Calculated properties

formula  space group  method  result
PtGeIrAsS2  Pca21  r2SCAN+rVV10  lattice thermal conductivity κ$_a$ at 300 K from r2SCAN BTE calculations 27.65 W/mK; component of the lattice thermal conductivity tensor along b at 300 K (DFT-r2SCAN, BTE) 21.32 W/mK; c-axis lattice thermal conductivity at 300 K from the Boltzmann transport equation with r2SCAN 29.58 W/mK; κ-weighted median phonon MFP (r2SCAN, BTE, 300 K) 190.2 nm; r2SCAN-BTE orientationally averaged lattice thermal conductivity at 300 K in the isotopically pure limit 26.82 W/mK; four-phonon (4ph) share of scattering among the phonons responsible for heat transport at 300 K from the Peierls–Boltzmann equation in r2SCAN 2.3 %
CaNi$_2$O$_4$  P2$_1$/m, no. 11  DFT-r2SCAN  modulus of rigidity (G) 67 GPa; Young's modulus (Y) 174 GPa